DFT results

* TiV2O4 (space group Fd-3m): r2SCAN+U magnetic moment 0.00 μB/atom
* Nb3Al2 (space group I4/mmm): r2SCAN meta-GGA magnetic moment 0.00 μB/atom
* monoclinic Ni₃Zn₂₂ (space group C2/m, #12): r2SCAN meta-GGA magnetic moment 0.00 μB/atom
* orthorhombic NaPbScO₄ (space group Pmc2₁, #26): r2SCAN meta-GGA magnetic moment 0.00 μB/atom
* tetragonal Ta₉O₂₁(PO₄) (space group I4̄, #82): r2SCAN meta-GGA magnetic moment 0.00 μB/atom
* hexagonal NaNbS₂ (space group P6₃/mmc, #194): r2SCAN meta-GGA magnetic moment 0.00 μB/atom
* monoclinic Pd₅Au₇ (space group C2/m, #12): r2SCAN meta-GGA magnetic moment 0.00 μB/atom
* RbLiCd3S4 (space group Cm): r2SCANh magnetic moment 0.00 μB/atom
* Zn2Sn2SbP3 (space group C2): r2SCAN+rVV10 magnetic moment 0.00 μB/atom
* tetragonal SrPd₂P₂ (space group P4/mmm, #123): r2SCAN meta-GGA magnetic moment 0.00 μB/atom
* monoclinic SrCa(O₂)₂ (space group C2, #5): r2SCAN meta-GGA magnetic moment 0.00 μB/atom
* orthorhombic BaIn₂ (space group Imma, #74): r2SCAN meta-GGA magnetic moment 0.00 μB/atom